Calculated properties

crystal & symmetry & functional & result \\
\hline
CrFe3O6 & Cm & r²SCAN+U & crystal density 4.77 g cm⁻³; energy above the convex hull of competing phases 67 meV/atom \\
TiZr2O3 & P-62m & PBE & crystal density 6.24 g cm⁻³; energy above the convex hull of competing phases 33 meV/atom; cohesive energy of the solid 7.10 eV atom⁻¹; density of states at the Fermi level 0.06 per eV per atom \\